formula	space group	case	theory	calculated widest gap near the Fermi level [eV]	calculated gap between filled and empty levels [eV]
Ga₅Al₃P₆As₂	Cm, No. 8	carbon replacing phosphorus (site 4 of 6), 1 in 12	HSE	1.829	0.000
PbSnSeTe	R3̄m, No. 166	-	HSE	0.477	0.477